Simulation summary

Within MACE-MPA-0 (machine-learned potential), trigonal Nb3Ta3C2S4 [P-3m1, No. 164] is found to have a volume of 14.5 Å³/atom.